DFT results

[MACE-MPA-0 (machine-learned potential)] TaMoIr2 (space group I-4m2), on the lattice of TaFeIr2: lowest q = 0 optical phonon frequency ν_opt (minus sign if imaginary) = 105.9 cm-1
[PBEsol] Nb₂V (space group Cmmm, orthorhombic): electronic density of states near the Fermi level (within about 0.2 eV) = 1.626 states/eV per atom
[r2SCAN] Cu₂ZrYGe₂ (space group P-6m2, hexagonal): lowest q = 0 optical phonon frequency ν_opt (minus sign if imaginary) = 111.9 cm-1
[HSE06] Al₂GaP₃ (space group Imm2, orthorhombic), +2% uniaxial strain along [100]: theoretical minimum vertical band gap = 2.668 eV
[HSE06] AuNaK₂F₆ (space group Fm-3m, cubic) (remark: doubtful: the cells may be in different spin or electronic states, so their differences needn't come from the stated change; without LO-TO splitting): ω_max(Γ) = 497 cm-1
[r2SCAN] thallous hexafluorophosphate (space group R-3m, rhombohedral): unit cell dimension c = 7.404 Å, ρ = 4.926 g/cm³, mean nearest-neighbour distance = 1.789 Å, longest Tl–neighbour distance in the first coordination sphere = 3.061 Å; vs experimental value: TlPF6 (phase not stated): density 4.6 g/cm³ (298 K)
[LDA] cubic boron monoarsenide (space group F-43m, cubic), +5.4% shear strain between [110] and [001]: E_strain = 18.92 meV/atom, shear stress τ = 8.441 GPa
[DD-PBE0] Cu₂AgFrSe₂ (space group C2/m, monoclinic), -2% biaxial strain in the (010) plane: theoretical band-gap energy = 3.11 eV
[HSE06] BePb₃N₂O (space group P4/mmm, tetragonal): theoretical band-gap energy = 0.00 eV
[HSE06] CdZnH₂O₂F₂ (space group Pm, monoclinic): theoretical band-gap energy = 4.12 eV
[PBEsol] Al₂CuIr (space group Fm-3m, cubic): bulk modulus B0 = 185 GPa
[PBEsol] AlPt₂ (space group Fm-3m, cubic) (remark: without LO-TO splitting): ω_max(Γ) = 363 cm-1
[SCAN] Al₅As₃Sb₂ (space group Imm2, orthorhombic), +3% biaxial strain in the (001) plane: theoretical minimum vertical band gap = 1.035 eV
[r2SCAN+rVV10] NbSnSSe3 (space group P3m1): electronic density of states near the Fermi level (within about 0.2 eV) = 0.620 states/eV per atom
[HSE06] 27R-carborundum, +1.5% uniaxial strain along [1-100]: lowest q = 0 optical phonon frequency ν_opt (minus sign if imaginary) = 102.2 cm-1
[MACE-MPA-0 (machine-learned potential)] PdPtMgGe (space group Pmmm, orthorhombic) (remark: without LO-TO splitting): ω_max(Γ) = 241 cm-1
[r2SCAN] Hf2SnGeO8 (space group Cmm2): formation energy = -2.74 eV per atom
[rigid-ion Morse (force field)] zirconium oxide (space group P4₂/nmc, tetragonal), +1.5% shear strain between [100] and [001] (remark: doubtful): E_strain = 0.862 meV/atom, shear stress τ = 1.659 GPa
[r2SCAN] Ti2HfNbRu4 (space group P4/mmm): electronic density of states near the Fermi level (within about 0.2 eV) = 0.451 states/eV per atom
[r2SCAN] CdAs2 (space group I4122) (remark: without LO-TO splitting): ω_max(Γ) = 255 cm-1
[HSE06] CrY₂N₃ (space group C2/m, monoclinic): total magnetic moment per atom = 0.00 μ_B/atom
[r2SCAN+rVV10] SnWS4 (space group Cm) (remark: without LO-TO splitting): ω_max(Γ) = 399 cm-1
[r2SCAN+D3(BJ)-ATM] CsIrTe2 (space group R-3m), +1.5% uniaxial strain along [0001]: E_strain = 1.092 meV/atom, uniaxial stress (+ tensile, − compressive) = 0.763 GPa
[PBEsol] RuPdSi2 (space group Pmc21): formation energy = -0.68 eV per atom